ωB97M-V/SMD//B3LYP-D4 with 12 explicit outer waters predicts that the aqueous [TeO(HO2)2(OH)3]⁻ ion (octahedral, singlet, ligand bound by 2 O, protonated at O ×2; ligand, in any protonation state: peroxide) has a total intrinsic atomic orbital charge on the outer waters of -0.14 e.
ωB97M-V/SMD//B3LYP-D4 with 12 explicit outer waters gives [TiCl(OH)(H2O)4]2+ in water (singlet octahedral complex) a total intrinsic atomic orbital charge on the outer waters of 0.86 e.
ωB97M-V/SMD//B3LYP-D4 with 12 explicit outer waters gives aqueous [Ag(CN)(H2O)] (linear, singlet, ligand bound by 1 C; ligand, in any protonation state: cyanide) a total intrinsic atomic orbital charge on the outer waters of 0.11 e.
ωB97M-V/SMD//B3LYP-D4 with 12 explicit outer waters gives [MoO2(H3SiO4)(OH)(H2O)2](aq) (octahedral, singlet, ligand bound by 1 O, protonated at O ×3; ligand, in any protonation state: silicate) a total intrinsic atomic orbital charge on the outer waters of 0.23 e.
ωB97M-V/SMD//B3LYP-D4 with 12 explicit outer waters gives Mn(NH3)3(OH)(H2O)⁺ (aq) (trigonal bipyramidal, sextet) a total intrinsic atomic orbital charge on the outer waters of -0.04 e.
ωB97M-V/SMD//B3LYP-D4 with 12 explicit outer waters gives [Ga(CH3N5)(OH)(H2O)4]2+ in water (octahedral, singlet, ligand bound by 1 ring N, protonated at ring N; ligand, in any protonation state: 5-aminotetrazolate) a total intrinsic atomic orbital charge on the outer waters of 0.59 e.
ωB97M-V/SMD//B3LYP-D4 with 12 explicit outer waters gives [Ge(C2H4NO2)(OH)3(H2O)](aq) (octahedral, singlet, ligand bound by 1 amine N and 1 carboxyl O; ligand, in any protonation state: glycinate) a total intrinsic atomic orbital charge on the outer waters of -0.15 e.
ωB97M-V/SMD//B3LYP-D4 with 12 explicit outer waters gives Mn(HO2)(H2O)5⁺ (aq) (octahedral, sextet, ligand bound by 1 O, protonated at O; ligand, in any protonation state: peroxide) a total intrinsic atomic orbital charge on the outer waters of 0.23 e.
ωB97M-V/SMD//B3LYP-D4 with 12 explicit outer waters gives Fe(S2O3)(H2O)5⁺ (aq) (octahedral, sextet, ligand bound by 1 S; ligand, in any protonation state: thiosulfate) a total intrinsic atomic orbital charge on the outer waters of 0.50 e.
ωB97M-V/SMD//B3LYP-D4 with 12 explicit outer waters gives [Hf(C2H3O2)(OH)5]²⁻(aq) (pentagonal bipyramidal, singlet, ligand bound by 2 carboxyl O; ligand, in any protonation state: acetate) a total intrinsic atomic orbital charge on the outer waters of -0.87 e.
ωB97M-V/SMD//B3LYP-D4 with 12 explicit outer waters predicts that [Ce(O2)(H2O)6]2+ in water (dodecahedral, singlet, ligand bound by 2 O; ligand, in any protonation state: peroxide) has a total intrinsic atomic orbital charge on the outer waters of 0.57 e.
ωB97M-V/SMD//B3LYP-D4 with 12 explicit outer waters gives aqueous-phase [In(CH4N2O)(H2O)5]3+ (octahedral, singlet, ligand bound by 1 carbonyl O; ligand, in any protonation state: urea) a total intrinsic atomic orbital charge on the outer waters of 0.85 e.
ωB97M-V/SMD//B3LYP-D4 with 12 explicit outer waters predicts that [Ti(C6H11NO4)(OH)2](aq) (octahedral, singlet, ligand bound by 1 alcohol O, 1 alcohol OH, 1 amine N and 1 carboxyl O, protonated at coordinated alcohol O; ligand, in any protonation state: bicinate) has a total intrinsic atomic orbital charge on the outer waters of -0.08 e.
ωB97M-V/SMD//B3LYP-D4 with 12 explicit outer waters predicts that the aqueous [MoO2F2(OH)(H2O)]⁻ ion (singlet octahedral complex) has a total intrinsic atomic orbital charge on the outer waters of -0.14 e.
ωB97M-V/SMD//B3LYP-D4 with 12 explicit outer waters gives the aqueous [Au(SO4)(H2O)]⁻ ion (linear, singlet, ligand bound by 1 sulfuryl O; ligand, in any protonation state: sulfate) a total intrinsic atomic orbital charge on the outer waters of -0.18 e.
ωB97M-V/SMD//B3LYP-D4 with 12 explicit outer waters predicts that aqueous [MoCl5(H2O)]⁻ (octahedral, triplet) has a total intrinsic atomic orbital charge on the outer waters of 0.04 e.
ωB97M-V/SMD//B3LYP-D4 with 12 explicit outer waters predicts that the aqueous [Ta(C6H5O7)(OH)3]⁻ ion (octahedral, singlet, ligand bound by 1 alcohol O and 2 carboxyl O, protonated at carboxyl O; ligand, in any protonation state: citrate) has a total intrinsic atomic orbital charge on the outer waters of -0.11 e.
ωB97M-V/SMD//B3LYP-D4 with 12 explicit outer waters predicts that [Ga(C6H5O3)(H2O)4]2+ in water (octahedral, singlet, ligand bound by 1 carbonyl O and 1 phenolic O; ligand, in any protonation state: maltolate) has a total intrinsic atomic orbital charge on the outer waters of 0.61 e.
ωB97M-V/SMD//B3LYP-D4 with 12 explicit outer waters predicts that [Sc(H2PO4)(H2O)5]2+ in water (octahedral, singlet, ligand bound by 1 phosphoryl O, protonated at phosphoryl O ×2; ligand, in any protonation state: phosphate) has a total intrinsic atomic orbital charge on the outer waters of 0.76 e.
ωB97M-V/SMD//B3LYP-D4 with 12 explicit outer waters predicts that [HfF3(OH)3]²⁻(aq) (singlet octahedral complex) has a total intrinsic atomic orbital charge on the outer waters of -0.60 e.
ωB97M-V/SMD//B3LYP-D4 with 12 explicit outer waters predicts that the aqueous [MnCl3(H2O)2]⁻ ion (trigonal bipyramidal, sextet) has a total intrinsic atomic orbital charge on the outer waters of -0.15 e.
ωB97M-V/SMD//B3LYP-D4 with 12 explicit outer waters predicts that [TaO(C6H4NO2)(OH)2(H2O)](aq) (octahedral, singlet, ligand bound by 1 carboxyl O and 1 ring N; ligand, in any protonation state: picolinate) has a total intrinsic atomic orbital charge on the outer waters of -0.01 e.
ωB97M-V/SMD//B3LYP-D4 with 12 explicit outer waters predicts that [PbCl2(H2O)](aq) (three-coordinate pyramidal, singlet) has a total intrinsic atomic orbital charge on the outer waters of -0.02 e.
ωB97M-V/SMD//B3LYP-D4 with 12 explicit outer waters gives Hg(C2H3N3)(OH)(H2O)2⁺ (aq) (seesaw, singlet, ligand bound by 1 ring N, protonated at ring N; ligand, in any protonation state: 1,2,4-triazole) a total intrinsic atomic orbital charge on the outer waters of 0.17 e.
ωB97M-V/SMD//B3LYP-D4 with 12 explicit outer waters predicts that [Co(C6H4N3)(H2O)5]2+ in water (octahedral, quintet, ligand bound by 1 ring N; ligand, in any protonation state: benzotriazole) (remark: a ligand is largely a radical, so the oxidation state is only formal; a species' energy may be somewhat high, as it was relaxed in another filling of its open shell) has a total intrinsic atomic orbital charge on the outer waters of 0.41 e.
ωB97M-V/SMD//B3LYP-D4 with 12 explicit outer waters gives Ru(C4H5NO4)(H2O)3⁺ (aq) (octahedral, doublet, ligand bound by 1 amine N and 2 carboxyl O; ligand, in any protonation state: iminodiacetate) a total intrinsic atomic orbital charge on the outer waters of 0.35 e.
ωB97M-V/SMD//B3LYP-D4 with 12 explicit outer waters predicts that Cu(HS)(H2O)4⁺ (aq) (square pyramidal, doublet; ligand, in any protonation state: sulfide) has a total intrinsic atomic orbital charge on the outer waters of 0.41 e.
ωB97M-V/SMD//B3LYP-D4 with 12 explicit outer waters gives aqueous [Ni(C6H8N3O2)(H2O)3]⁺ (octahedral, triplet, ligand bound by 1 amine N, 1 carboxyl O and 1 ring N, protonated at ring N; ligand, in any protonation state: L-histidinate) a total intrinsic atomic orbital charge on the outer waters of 0.09 e.
ωB97M-V/SMD//B3LYP-D4 with 12 explicit outer waters gives aqueous [Co(C7H6N2)(H2O)5]²⁺ (octahedral, quartet, ligand bound by 1 ring N, protonated at ring N; ligand, in any protonation state: benzimidazole) a total intrinsic atomic orbital charge on the outer waters of 0.58 e.
ωB97M-V/SMD//B3LYP-D4 with 12 explicit outer waters gives SrF(H2O)7⁺ (aq) (square antiprismatic, spin multiplicity 1) a total intrinsic atomic orbital charge on the outer waters of 0.17 e.
ωB97M-V/SMD//B3LYP-D4 with 12 explicit outer waters predicts that RhCl2(H2O)4⁺ (aq) (singlet octahedral complex) has a total intrinsic atomic orbital charge on the outer waters of 0.55 e.
ωB97M-V/SMD//B3LYP-D4 with 12 explicit outer waters predicts that [Ta(C2H3O2)2(OH)3](aq) (pentagonal bipyramidal, singlet, ligand bound by 4 carboxyl O; ligand, in any protonation state: acetate) has a total intrinsic atomic orbital charge on the outer waters of -0.02 e.